## monoclinic ordered In0.375Ga0.375Al0.25P [C2, monoclinic]
DFT (PBEsol) results
remark: doubtful: it includes the strain energy of another functional's geometry
energy of mixing from Ga3AlP4 and In3AlP4 in the Pmm2 structure: 5.128 meV/atom